marcasite-type FeSe₂ (Pnnm), self-localized electron by r2SCAN (remark: no self-trapped carrier was found) => trapping energy 0.00 eV